Simulation summary

| Crystal | Symmetry | Functional | Result |
|---|---|---|---|
| ZrAl2 | Cmmm | r²SCAN | rms Fermi velocity 5.77 10⁵ m/s; intraband plasma frequency for a-axis polarisation 3.64 eV; ħω_p,b 4.22 eV; c-axis plasma energy ħω_p 3.19 eV |
| Sc-Hf-Sn compound ScHf2Sn | Cmcm | r2SCAN+rVV10 | V/N 23.1 Å³ per atom |
| Np-Ni-Ir compound Np2NiIr3 | R-3m | r²SCAN | K_0 188 GPa |
| CdHg2SeS2 | Cmc21 | G0W0 with spin-orbit coupling | theoretical VBM–CBM gap 0.63 eV |